r2SCAN+rVV10 predicts that the band of the bend of OH bonded to Si (mixed with the motion of the slab's own bonds; the higher in wavenumber of 2 such; one mode per cell) at the reacting site before the step O-H* + Si(nPr)Cl3 → O-SiCl3* + C3H8 on α-cristobalite SiO₂(101) with a single-silanol density of 4.9 nm⁻² (1.6 nm² cell) (remark: not checked against measurements) has an infrared intensity per cell for polarization perpendicular to the surface of 6.1 km/mol.